First-principles data

## hexafluoroacetylacetone (enol) adsorbed on α-cristobalite SiO2(101) with 4.9 Si-CH3 per nm², coverage 0.61 per nm², intact
r²SCAN+rVV10 results
d$_{min}$(H_ads···O_surf), nonbonded: 2.41 angstrom